Calculated properties

r2SCAN+rVV10 predicts that (001)-oriented polar orthorhombic Hf$_{0.5}$Zr$_{0.5}$O$_2$ (space group Pca2_1) between short-circuited oxygen-terminated IrO$_2$(100) electrodes (8 cation planes thick, ordered alloy, rutile IrO2 strained to fit the film, abrupt single-domain model, polarization counted from cubic fluorite, with 1/2 O added for each outermost cation at its top interface, polarized toward the top interface, reached by spontaneous reversal from the opposite polarity, at the interface that the polarization points toward) (remark: not checked against measurements; the film reconstructed here) has an areal density of contacts from the film's Hf to the electrode's Ir of 7.6 per nm², a shortest length of contacts from the film's Hf to the electrode's Ir of 2.88 Å, a mean length of contacts from the film's Hf to the electrode's Ir of 3.50 Å, an areal density of contacts from the film's Zr to the electrode's Ir of 5.0 per nm², a shortest length of contacts from the film's Zr to the electrode's Ir of 3.05 Å and a mean length of contacts from the film's Zr to the electrode's Ir of 3.25 Å.